Within r²SCAN with spin–orbit coupling, Ge1 Pd1 Sc1 (space group P$\bar{6}$2m) (r2SCAN-optimized geometry) is found to have a ballistic conductance per area (across the (0001) plane) of 0.593 ×10¹⁵ S/m², a ballistic conductance per area (across the (10-10) plane) of 0.408 ×10¹⁵ S/m², a ballistic conductance per area (across the (11-20) plane) of 0.409 ×10¹⁵ S/m² and a ballistic conductance per area (across the (10-11) plane) of 0.580 ×10¹⁵ S/m².
A C atom (bonded to 2 H, N and C) of intact adsorbed BuNH2 on Si(100)-(2×1), with one Cl on each dimer atom (coverage 0.85 per nm²) was studied in r²SCAN ΔSCF on r²SCAN+rVV10 geometries (remark: not checked against measurements), where its core-level C 1s binding-energy shift (relative to C bonded to 2 H, N and C in gaseous BuNH2) equals 0.34 eV, its initial-state part of the C 1s shift (relative to C bonded to 2 H, N and C in gaseous BuNH2) equals 2.08 eV and its final-state (screening) part of the C 1s shift (relative to C bonded to 2 H, N and C in gaseous BuNH2) equals -1.74 eV.
the aqueous cleavage of the Si-O bond of Si(CH3)3-OSi(CH3)3 by OH⁻ (3 further explicit waters, etchant at 1 mol/L, associative path) was studied in ωB97M-V/SMD//B3LYP-D4 (remark: this method missed its lab check; the change with temperature is unreliable), where its Gibbs energy barrier at 80 °C (largest rise from the reactants or any minimum reached first) equals 93.3 kJ/mol and its log10 of the Eyring rate per bond in s⁻¹ (80 °C, 1 mol/L of etchant) equals -0.9.
A nitrogen-site vacancy in sinoite (disilicon dinitride oxide) (charge -2, spin 1/2, about C1 symmetry, nucleus: Si with 1 O at 1.72 Å, 2 N at 1.88 to 1.98 Å and 2 Si at 2.36 to 2.37 Å, with the most spin) was studied in HSE06, where its net spin on the atom (in its Voronoi cell) equals 0.278 electrons, its net s spin on the atom (in its PAW sphere) equals 0.046 electrons, its net p spin on the atom (in its PAW sphere) equals 0.054 electrons and its net d spin on the atom (in its PAW sphere) equals 0.018 electrons.
the Σ11 (332)[1-10] symmetric tilt grain boundary in bcc Mo was studied in r2SCAN (remark: not checked against measurements), where its work of separation equals 4.58 J/m².
Interstitial chromium in cubic perovskite strontium titanium oxide was studied in r²SCAN with HSE06 band edges (remark: a lower state may be missing; less sure for a partly filled d or f shell; a charge may not be stable; the host's gap is unsure), where its transition level above valence band (+4/+3) equals 1.74 eV, its transition level below conduction band (+4/+3) equals 1.59 eV, its transition level above valence band (+3/+2) equals 1.75 eV and its transition level below conduction band (+3/+2) equals 1.58 eV.
Within r²SCAN molecular dynamics, one impact of a neutral 6.8 eV Xe atom on pristine Pt(111) (incidence angle 45° from the surface normal, impact parameters 1.84 and 1.91 Å to two top-layer Pt atoms, slab at 0 K) (remark: one trajectory, not a mean) is found to have a greatest depth of the Xe (below the host's highest atom, negative above it) of -1.83 Å, a closest approach of the projectile to any Pt atom of 2.29 Å and a greatest recoil energy of any of the slab's Pt atoms of 0.72 eV.
Within transition-state theory on r²SCAN+rVV10, the reaction O-[C4H13NSi]* + HfCl4 → O-HfCl3* + [C4H13NSi]Cl at a full inhibitor layer of bis(dimethylamino)dimethylsilane (bound by SiMe2(NMe2)2 + 2 H* → SiC4H13N* + C2H7N; 2.0 per nm²), less one molecule per cell, on amorphous WO$_{3}$ slab with a surface OH density of 4.1 per nm², modeling the native oxide on tungsten (lateral cell area 1.46 nm², under 10 Pa of gas) (remark: not checked against measurements; an upper limit; assumes that the by-product leaves freely; one patch of a glass that a learned potential made; the final products' energy is unknown; the product isn't quite the equation's; with estimated vibrations) is found to have a log10 of the net rate per site in s⁻¹, ignoring competing reactions (150 °C) of -25.6, a log10 of the net rate per site in s⁻¹, ignoring competing reactions (250 °C) of -18.2 and a log10 of the net rate per site in s⁻¹, ignoring competing reactions (350 °C) of -13.2.
An In atom (bonded to 6 O; 3.57 Å from the defect) at interstitial H (charge +1; as a hydroxyl; nearest metals Ga at 2.5 Å, Ga at 2.6 Å, Ga at 2.6 Å, In at 2.8 Å and In at 2.9 Å) in amorphous In-Ga oxide (In:Ga = 2:1) was studied in r2SCAN (remark: such values missed their lab check, which had only other elements; a learned potential made the glass; the sign means little, as η is near 1), where its quadrupole coupling C_Q of ¹¹⁵In equals -240 MHz and its field-gradient asymmetry η equals 0.97.
Within ωB97X-D3(BJ), the gas-phase oxidative-addition pathway from Pt(CH$_{2}$CHCH$_{2}$)$_{2}$ + NH$_{3}$ to PtH(CH$_{2}$CHCH$_{2}$)$_{2}$(NH$_{2}$) is found to have a N-H distance (broken bond, in the product) of 2.53 Å, a N-H Mayer bond order (broken bond, in the product) of 0.00, a Pt-N distance (new bond in the product) of 2.06 Å, a Pt-N Mayer bond order (new bond in the product) of 0.84, a Pt-H distance (new bond in the product) of 1.56 Å and a Pt-H Mayer bond order (new bond in the product) of 0.85.
Within rev-vdW-DF2, substitutional Ag at the Nb site 0.7 Å below the Si-terminated NbSi$_{2}$(10$\bar{1}$2) surface (remark: this method missed its lab check on pure metals; a host atom moved far off its site) is found to have a substitution energy (Ag taken from solid Ag, Nb returned to solid Nb) of 1.83 eV and a segregation energy (from the like site 4.1 Å deep, negative if this site is favored) of -1.68 eV.
a cluster of 3 Ru atoms on a WSe$_{2}$ monolayer (lowest-energy geometry found, no chemical reaction with the support) was studied in PBEsol (remark: the same calculation in r2SCAN+rVV10 missed its lab check), where its binding energy per atom against isolated adatoms (positive if bound) equals 1.02 eV, its energy per atom relative to the bulk metal equals 3.68 eV and its binding energy per atom against free atoms (positive if bound) equals 4.09 eV.
Within rev-vdW-DF2//r²SCAN+rVV10, bis(cyclopentadienyl)cobalt adsorbed on a full inhibitor layer of aniline (bound by aniline → C6H6N* + ½ H2; 2.0 per nm²) on pristine Co(0001) (supercell area of 1.47 nm²) (remark: not checked against measurements; its electronic state is in doubt; the inhibitors move aside, over an unknown barrier) is found to have a molecular adsorption energy (negative if bound) of -0.93 eV.
Within rev-vdW-DF2, the band of the rock of CH3 bonded to Si (the 3rd highest in wavenumber of 4 such; one mode per cell) at the reacting site after the step N-H* + SiMe3(NMe2) → N-SiMe2(NMe2)* + CH4 on β-Si$_{3}$N$_{4}$(0001) (NH$_{2}$: 6.0 nm⁻², NH: 6.0 nm⁻²) (simulation cell of 1.5 nm²) (remark: not checked against measurements; the product may have lower forms) is found to have an infrared intensity (per cell, field normal to the surface) of 0.0 km/mol.
wurtzite Zn$_{0.67}$Mg$_{0.33}$O doped with Al (8.33% of cation sites), charge-compensated by cation vacancies (4.17% of cation sites) (fully relaxed, single Zn$_{26}$Mg$_{16}$Al$_{4}$O$_{48}$ SQS) was studied in LDA (remark: not checked against measurements), where its lattice constant a equals 3.198 Å and its lattice constant c equals 5.040 Å.
Within PBEsol + Landauer transport, the hcp Ti(0001) / bcc Mo(110) junction (the lowest in energy of 3 small samples, listed from the bottom up, matched at 14:15 surface cells, strained by up to 0.7%, close-packed rows parallel, with about 50% of the atoms exchanged at random between the two interfacial planes) (remark: the same calculation in r2SCAN missed its lab check on sharp joins of pure metals; the mixing is imposed, and needn't be stable; may not be converged; its magnetic state is unsure) is found to have a specific resistance of 2.16 fΩ m², a mean electron reflection probability (incident from the lower Ti) of 57.4 %, a mean electron reflection probability (incident from the upper Mo) of 74.6 % and a Landauer conductance per area of 0.3049 ×10¹⁵ S/m².
the reactant complex of the gas-phase abstraction Ir(MeCp)(cod) + H → Ir(cyclo[CH2CH2CHCHCH2CHCHCH])(MeCp) + H2 (doublet; cod: 1,5-cyclooctadiene) was studied in PW6B95-D3(BJ)//ωB97X-D3(BJ) (remark: not checked against measurements), where its enthalpy at 298 K relative to the separated reactants equals -0.6 kJ/mol.
the decomposition SiHF$_{2}$* → SiF$_{2}$* + H* over Si-terminated IrSi(011), indexed with b < a < c was studied in RPBE//rev-vdW-DF2 (remark: the barrier may be far too high, as the path may not begin at the reactant's lowest pose), where its activation barrier from the adsorbed reactant equals 0.47 eV.
gaseous Ir(C2H4)(CO)⁺ (singlet, cation of: carbonyl(ethylene)iridium) was studied in ωB97X-D3(BJ), where its shortest Ir-C distance (center to ligand) equals 1.806 Å, its longest Ir-C distance (center to ligand) equals 2.076 Å and its C-Ir-C2H4 angle equals 93 degrees.
Co/Si-terminated CoSi$_{2}$(110) with an adlayer of H atoms (A = 1.21 nm²) was studied in optB88-vdW//rev-vdW-DF2 (remark: not checked against measurements), where its mean formation energy per adsorbate (17.3 per nm², against H2(g)) equals -0.19 eV and its mean formation energy per adsorbate (19.8 per nm², against H2(g)) equals -0.11 eV.
Within transition-state theory with Eckart tunneling on PW6B95-D3(BJ)//ωB97X-D3(BJ), Pt(CH2CHCH2)2 + AlCl3 → Pt(CH2CHCH2)Cl + Al(CH2CHCH2)Cl2 (gas-phase ligand exchange) (remark: not checked against measurements; in ωB97M-V at 300 °C it's limited by the products' separation, so only an upper bound; overstated, as the saddle lies below the reactants) is found to have a log10 of the rate constant in cm³ molecule⁻¹ s⁻¹ (100 °C, high-pressure limit) of -22.7, a log10 of the rate constant in cm³ molecule⁻¹ s⁻¹ (200 °C, high-pressure limit) of -19.5, a log10 of the rate constant in cm³ molecule⁻¹ s⁻¹ (300 °C, high-pressure limit) of -17.4 and a log10 of the rate constant in cm³ molecule⁻¹ s⁻¹ (400 °C, high-pressure limit) of -15.9.
Within LDA, wurtzite Ga0.75Sc0.25N with B on 16.7% of the cation sites (stress-free, one quasi-random Ga28Sc12B8N48 cell) (remark: the same calculation in r2SCAN+rVV10 missed its lab check) is found to have an optical permittivity perpendicular to c of 6.30 and an optical permittivity along c of 6.47.
A Ga atom (bonded to 4 O at 1.82 to 1.91 Å) (the lower in coupling of 2 such) in amorphous phase of In-Ga-Zn-O with 2:1:1 cation stoichiometry (non-defective cell, melt-quench realization 1) was studied in LAK on r²SCAN geometries (remark: such values missed their lab check; a learned potential made the glass), where its quadrupole coupling C_Q of ⁷¹Ga equals 19.6 MHz.
Cu migration by the vacancy mechanism in MoSi2 (space group I4/mmm) (on Si's site, paired with a vacancy of Si) was studied in r2SCAN (remark: not checked against measurements; a lower, disordered structure isn't counted; activation energies built on it missed their lab check), where its migration barrier (within the (001) plane) equals 0.37 eV, its upper bound on the migration barrier (in all three dimensions) equals 1.91 eV and its top of the highest hop in which the guest moves (above the lowest guest-vacancy pair) equals 0.36 eV.
hydrogen outdiffusion at the copper (100) surface (hydrogen coverage 1.7 nm⁻², from the most favorable site 2.15–4.3 Å beneath the surface to the most favorable one at most 2.15 Å beneath it, neglecting quantum tunneling) was studied in rev-vdW-DF2 + harmonic transition-state theory, where its log10 of the rate constant in s⁻¹ (200 °C) equals 8.2, its log10 of the rate constant in s⁻¹ (300 °C) equals 9.0 and its log10 of the rate constant in s⁻¹ (400 °C) equals 9.6.
Within r²SCAN+rVV10, a substrate-free HfO$_{2}$ film 3 cation layers thick, cut parallel to the ($\bar{1}$11) plane of the monoclinic P21/c crystal (4 × (O → 2 F) per face per cell, cell area 44 Å²) (remark: not checked against measurements) is found to have a surface energy (mean of both faces, relative to the crystal and free HF and H2O at 0 K) of -1.1 J/m2, an energy relative to the bulk monoclinic (P21/c) phase and free HF and H2O at 0 K of -480.2 meV per cation, an energy change from the bare film (per O replaced by 2 F, taking up HF and giving off H2O, negative if favorable) of -1.741 eV, a magnitude of the difference between its faces' vacuum levels of 0.00 eV and a change in ionisation energy from the bare film (from the bulk band edge, mean of both faces) of 2.59 eV.
an unsupported slab model of β-Ga$_{2}$O$_{3}$(010) built from 10 cation layers of the C2/m crystal (hkl for a 12.2 × 3.0 × 5.8 Å cell, ε$_{biax}$ = -2%, bare) was studied in r²SCAN+rVV10 (remark: not checked against measurements), where its in-plane stress along the cell's 5.70 Å edge (of the equally strained bulk crystal, positive if tensile) equals -9.13 GPa, its in-plane stress perpendicular to the cell's 5.70 Å edge (of the equally strained bulk crystal, positive if tensile) equals -6.37 GPa, its in-plane shear stress magnitude along the cell's 5.70 Å edge (of the equally strained bulk crystal) equals 0.26 GPa, its surface stress along the cell's 5.70 Å edge (positive if tensile) equals 0.94 N/m, its surface stress perpendicular to the cell's 5.70 Å edge (positive if tensile) equals 1.29 N/m and its magnitude of the shear surface stress along the cell's 5.70 Å edge equals 0.78 N/m.
An In atom (bonded to 6 O at 2.09 to 2.29 Å) (the higher in coupling of 2 such) in amorphous InGaZnO4 (cooled at 3 K/ps) (defect-free, quenched sample 8) was studied in r²SCAN with semicore states (remark: such values missed their lab check, which had only other elements; a learned potential made the glass), where its quadrupole coupling C_Q of ¹¹⁵In equals 138 MHz.
A surface O atom (bonded to 3 Al; accepting an H bond from O; 2.9 Å below the adsorbate-free surface's top heavy atom) beside intact adsorbed WOCl4 on amorphous Al$_{2}$O$_{3}$ with 7.2 OH groups/nm² (surface coverage 0.90 nm⁻²) was studied in r²SCAN on r²SCAN+rVV10 geometries (remark: one small patch, and a learned potential made the glass; the surface is metastable, as it has a lower form; a bond of the surface opens), where its Bader charge of O (ground state) equals -1.64 e and its Bader charge of O (with the core hole, counting its charge) equals -0.94 e.
Within RPBE//rev-vdW-DF2, tricobalt boride (Co$_{3}$B) (space group Pnma) (remark: not checked against measurements) is found to have a harmonic free energy of formation at 200 °C of -0.179 eV/atom, a harmonic free energy of formation at 300 °C of -0.181 eV/atom and a harmonic free energy of formation at 400 °C of -0.182 eV/atom.
Within r²SCAN+rVV10//rev-vdW-DF2, SiI$_{2}$ adsorbed on NiSi(111) exposing both Ni and Si atoms (remark: the same calculation in rev-vdW-DF2 missed its lab check; the surface itself rearranges; a bond is so stretched that an adsorbate may be little more than its pieces; some starts fell apart, so it may be short-lived) is found to have an adsorption energy (negative if bound) of -3.34 eV and a formation energy (against HI(g), SiH4(g) and H2(g)) of -3.15 eV.
Within DD-PBE0, amorphous ternary In-Sn-O oxide, In:Sn = 1:1 by atom count (remark: a learned potential made the glass; not checked against measurements) is found to have an electronic dielectric constant of 3.97.